Calculated properties

amorphous SiO2 with a surface OH concentration of 4.1 × 10¹⁴ cm⁻², etch step (*O)SiF3 + HCl(g) + NH3(g) → *OH + NH3(g) + SiClF3(g) (HCl breaking the last Si-O back bond, with NH3 as the proton's relay; once the site has reacted with 2 HF), at the Si atom initially coordinated to three F at 1.56, 1.57 and 1.57 Å and one O at 1.60 Å, breaking the 1.60 Å bond, 1.45 nm² supercell
functional: RPBE//r²SCAN+rVV10
remark: r2SCAN+rVV10 missed its lab check on barriers; a barrierless path may exist; a higher saddle may lie on the way; one patch of a glass that a learned potential made; one site of one small amorphous model; the saddle covers only a later part of the step; the surface is metastable, as it has a lower form
E(TS) − E(separated reactants): 0.30 eV

silicon-rich amorphous SiN:H containing 13 at.% hydrogen (modeled as Si52N56H16), reaction Si-H + H2 → Si-H + H2 of one molecule with one Si-H bond, for one typical 1.46 Å Si–H bond, with the attacked Si bonded to 1 H, 2 N and 1 Si, and the leaving H to 1 Si
functional: r²SCAN on r²SCAN+rVV10 geometries
remark: barely checked against measurements; the glass is a bond-switching model; other bonds change too; probably about 0.2 eV too low, to judge by coupled cluster on molecules
transition-state energy relative to the gas-phase molecule and pristine glass: 2.78 eV
activation energy relative to the molecule's lowest-energy state next to the bond: 2.62 eV

GeS2 in the amorphous state, reaction S-S + H2O → S-OH + H-S of one molecule with one S-S bond, lowest identified by screening such bonds
functional: PBE0-D3(BJ) on r²SCAN+rVV10 geometries
remark: barely checked against measurements; a learned potential made the glass; probably about 0.2 eV too low, to judge by coupled cluster on molecules
transition-state energy relative to the gas-phase molecule and pristine glass: 1.87 eV

(0001) surface of β-Si3N4 covered by 6.0 NH2 and 6.0 NH per nm², reaction N-SiHCl2* + NH2 → N-SiHCl(NH2)* + Cl (ligand's substitution by a radical; following N-H* + SiHCl3 → N-SiHCl2* + HCl; the grafted Si is bonded to one NH of the surface), 1.50 nm² simulation cell
functional: HSE06-D3(BJ)//r²SCAN+rVV10 with a CCSD(T) cluster correction
remark: not checked against measurements; a barrierless path may exist; a higher saddle may lie on the way; a lower path may exist
apparent activation energy (TS relative to the separated reactants): 0.30 eV

amorphous GeSe2, reaction Ge-Se + HF → Ge-F + H-Se of one molecule with one Ge-Se bond, at one 2.4 Å bond picked for a low product, with the attacked Ge bonded to 4 Se, and the leaving Se to 2 Ge at an angle of 79° to the bond
functional: PBE0-D3(BJ) on r²SCAN+rVV10 geometries
remark: barely checked against measurements; a learned potential made the glass; probably about 0.2 eV too low, to judge by coupled cluster on molecules; the highest of 2 saddles
transition-state energy relative to the gas-phase molecule and pristine glass: 1.04 eV
activation energy relative to the molecule's lowest-energy state next to the bond: 1.35 eV

B/P co-doped amorphous silica (3 B and 2 P per 14 Si, Si28B6P4O75 supercell), reaction P=O + HCl → P(Cl)-OH of one molecule with one P=O bond, lowest identified by screening such bonds
functional: r²SCAN on r²SCAN+rVV10 geometries
remark: barely checked against measurements; the glass is a bond-switching model; probably about 0.2 eV too low, to judge by coupled cluster on molecules; the molecule may have easier ways to react
transition-state energy relative to the gas-phase molecule and pristine glass: 0.79 eV

As2Se3 in the amorphous state, reaction Se-Se + HF → Se-F + H-Se of one molecule with one Se-Se bond, lowest identified by screening such bonds
functional: PBE0-D3(BJ) on r²SCAN+rVV10 geometries
remark: barely checked against measurements; a learned potential made the glass; probably about 0.2 eV too low, to judge by coupled cluster on molecules; the attacked bond doesn't fully break; a higher saddle may lie on the way
transition-state energy relative to the gas-phase molecule and pristine glass: 1.77 eV